Formula  Space group  Theory  Result  expt.
Sm₂Ta₂O₇Cl₂  C2/m  r2SCAN  calculated density 7.46 g/cm³; energy above the convex hull of competing phases -15 meV atom⁻¹  -
BaLa₂NiO₅ (barium lanthanum nickel oxide)  Immm  r2SCAN+U  calculated density 6.61 g/cm³; energy above the convex hull of competing phases -4 meV atom⁻¹  -
LaI (lanthanum iodide)  P6₃/mmc  r2SCAN+rVV10  calculated density 6.73 g/cm³; atomisation energy per atom 4.13 eV/atom; density of states at the Fermi level 0.447 per eV per atom  -
La₂HgBi₄ intermetallic  P-4m2  r2SCAN  calculated density 9.63 g/cm³; energy above the convex hull of competing phases 17 meV atom⁻¹; atomisation energy per atom 3.23 eV/atom; density of states at the Fermi level 0.38 per eV per atom  -
K₂YScSe₄ (potassium yttrium scandium selenide)  R-3m  r2SCAN+rVV10  calculated density 4.04 g/cm³; energy above the convex hull of competing phases 10 meV atom⁻¹; atomisation energy per atom 4.62 eV/atom  -
K₃BiO₄ (potassium bismuth oxide)  Pmn2₁  PBE  calculated density 3.37 g/cm³; energy above the convex hull of competing phases 6 meV atom⁻¹; atomisation energy per atom 3.50 eV/atom  -
KCo₃GeAs₂  Fmmm  r2SCAN  calculated density 5.02 g/cm³; energy above the convex hull of competing phases 139 meV atom⁻¹; atomisation energy per atom 3.68 eV/atom; density of states at the Fermi level 0.32 per eV per atom  -
MnGaAl intermetallic  I4mm  r2SCAN  calculated density 5.77 g/cm³; energy above the convex hull of competing phases 106 meV atom⁻¹; atomisation energy per atom 3.35 eV/atom; density of states at the Fermi level 0.30 per eV per atom  -
LiBaZr₂F₁₁ (lithium barium zirconium fluoride)  C2/m  r2SCAN  calculated density 3.74 g/cm³; energy above the convex hull of competing phases 75 meV atom⁻¹; atomisation energy per atom 5.59 eV/atom  -
Si2O(BO3)2  Cm  r2SCAN  calculated density 1.71 g/cm³; energy above the convex hull of competing phases 33 meV atom⁻¹; atomisation energy per atom 6.55 eV/atom  -
VWN₂ (vanadium tungsten nitride)  Pbcm  r2SCAN  calculated density 11.11 g/cm³; energy above the convex hull of competing phases 114 meV atom⁻¹; atomisation energy per atom 6.35 eV/atom  -
Fe₃(H₂PO₄)(PO₄)(OH)₅·H₂O  Cm  r2SCAN+rVV10  calculated density 3.00 g/cm³; energy above the convex hull of competing phases 40 meV atom⁻¹; atomisation energy per atom 4.52 eV/atom  -
Pt₂CuZn intermetallic  P4/mmm  r2SCAN  calculated density 15.61 g/cm³; atomisation energy per atom 4.60 eV/atom; density of states at the Fermi level 0.35 per eV per atom  -
RuOsVO₆ (ruthenium osmium vanadium oxide)  P4₂nm  r2SCAN  calculated density 7.76 g/cm³; atomisation energy per atom 5.64 eV/atom; density of states at the Fermi level 0.328 per eV per atom  -
Cs₆Pd₂Pt intermetallic  P-6  PBE  calculated density 4.99 g/cm³; atomisation energy per atom 1.88 eV/atom  -
Ag3Sb  Pmm2  PBE  calculated density 9.17 g/cm³; energy above the convex hull of competing phases 76 meV atom⁻¹; atomisation energy per atom 2.49 eV/atom; density of states at the Fermi level 0.30 per eV per atom  density = 9.74 g/cm³ (dyscrasite)
LiNbB3  R-3m  r2SCAN  calculated density 4.20 g/cm³; atomisation energy per atom 5.90 eV/atom; density of states at the Fermi level 0.24 per eV per atom  -
MnCrSeS  Cm  r2SCAN+rVV10  calculated density 4.96 g/cm³; energy above the convex hull of competing phases 55 meV atom⁻¹; atomisation energy per atom 4.12 eV/atom  -
Li₄NdTe₃ (lithium neodymium telluride)  R-3m  r2SCAN  calculated density 4.54 g/cm³; energy above the convex hull of competing phases 6 meV atom⁻¹; density of states at the Fermi level 0.14 per eV per atom  -
K₄MgP₂ (potassium magnesium phosphide)  R-3m  r2SCAN+rVV10  calculated density 1.60 g/cm³; atomisation energy per atom 2.26 eV/atom  -
ThPtH6  P-6  r2SCAN  calculated density 10.13 g/cm³; energy above the convex hull of competing phases 105 meV atom⁻¹; atomisation energy per atom 3.51 eV/atom; density of states at the Fermi level 0.07 per eV per atom  -
Co2(PO4)(OH)  Cc  r2SCAN+U  calculated density 4.03 g/cm³; energy above the convex hull of competing phases 58 meV atom⁻¹  -
Ti₂VB₆ (titanium vanadium boride)  P6/mmm  r2SCAN  calculated density 4.73 g/cm³; energy above the convex hull of competing phases 8 meV atom⁻¹; atomisation energy per atom 6.68 eV/atom; density of states at the Fermi level 0.27 per eV per atom  -
PbFCl-type ZrOS  -  r2SCAN+rVV10  calculated density 5.64 g/cm³; energy above the convex hull of competing phases 8 meV atom⁻¹; atomisation energy per atom 6.81 eV/atom  ZrOS (phase not stated): density = 4.87 g/cm³
Li2BaSnS4  I-42m  vdW-DF-cx  calculated density 3.55 g/cm³; energy above the convex hull of competing phases -27 meV atom⁻¹  density = 3.52 g/cm³ (tetragonal, calculated from X-ray cell)
BiUO₄ (bismuth uranium oxide)  R-3m  r2SCAN  calculated density 10.38 g/cm³; energy above the convex hull of competing phases -9 meV atom⁻¹; atomisation energy per atom 5.80 eV/atom  -
rock-salt SrS  Fm-3m  r2SCAN  calculated density 3.60 g/cm³; atomisation energy per atom 4.84 eV/atom  density = 3.643 g/cm³, cohesive energy = 213.7 kcal/mol, or 4.633 eV per atom (rock salt)
Cs₂CuMnCl₆ (cesium copper manganese chloride)  C2/m  r2SCAN+U+rVV10  calculated density 3.66 g/cm³; energy above the convex hull of competing phases 6 meV atom⁻¹  -
LiMnGe2O6  C2/c  r2SCAN  calculated density 4.71 g/cm³; energy above the convex hull of competing phases 23 meV atom⁻¹; atomisation energy per atom 4.92 eV/atom  -
CuTaS₂ (copper tantalum sulfide)  P6₃mc  r2SCAN+rVV10  calculated density 8.00 g/cm³; energy above the convex hull of competing phases 47 meV atom⁻¹; atomisation energy per atom 5.58 eV/atom; density of states at the Fermi level 0.02 per eV per atom  -
Bi₂MnO₃F₃  P-1  r2SCAN+rVV10  calculated density 7.94 g/cm³; energy above the convex hull of competing phases 70 meV atom⁻¹; atomisation energy per atom 4.32 eV/atom  -
Co₂NCl  Pna2₁  r2SCAN+rVV10  calculated density 4.93 g/cm³; energy above the convex hull of competing phases 248 meV atom⁻¹; atomisation energy per atom 4.19 eV/atom  -